Computed values

Within r2SCAN+rVV10, the reaction O-Si(nPr)(OMe)2* + H2O → O-Si(OH)(OMe)2* + C3H8 (co-reactant's ligand exchange; following O-H* + Si(nPr)(OMe)3 → O-Si(nPr)(OMe)2* + MeOH; the grafted Si is bonded to one O of the surface) on α-cristobalite SiO2(101) with 4.9 single silanols per nm² (1.63 nm² cell) is found to have a zero-point energy correction to the activation energy from the adsorbed state of -0.13 eV, a zero-point vibrational energy (ZPVE) correction to the TS energy, relative to the separated reactants of -0.02 eV, a zero-point energy correction to the adsorption energy before reaction of 0.11 eV and a zero-point vibrational energy (ZPVE) correction to the reaction energy between separated reactants and separated products of 0.05 eV.
Within r2SCAN+rVV10, the etch step (*Si)3SiH + Br2(g) → (*Si)3SiBr + HBr(g) (Br2 replacing H) on Si(111) terminated with one H per outermost Si atom (cell area 1.15 nm²) (remark: other bonds change too; the saddle covers only part of the step) is found to have a zero-point correction to the activation barrier from the adsorbed state of 0.00 eV and a ZPE correction to E<sub>TS</sub> (referenced to separated reactants) of 0.01 eV.
The etch step (*Si)2(*SiH)GeH + HCl(g) → (*Si)(*SiH)GeHCl + *SiH (HCl breaking the Ge-Si back bond) on H-terminated Si<sub>0.5</sub>Ge<sub>0.5</sub>(100)-(2×1) surface with one H per dimer atom (Ge site, starting bonds (Å): H 1.54, Si 2.40, Si 2.41, Si 2.44, cell 1.22 nm²) was studied in r2SCAN+rVV10 (remark: one random arrangement of the alloy; other bonds change too), where its zero-point correction to the activation barrier from the adsorbed state equals -0.02 eV, its ZPE correction to E<sub>TS</sub> (referenced to separated reactants) equals 0.01 eV and its ΔZPE of reaction (separated reactants → product) equals 0.01 eV.